Simulation summary

O vacancy near the a-Al2O3/ZnO(11-20) interface, depth 3.8 Å in ZnO from interface 1, 4 Zn nearest neighbours / HSE (remark: one site in one model; shallow levels aren't counted) / lowest-energy charge state with the Fermi level at the ZnO valence band edge: 2 e / stable charge q at the ZnO conduction-band edge Fermi level position: 0.00 e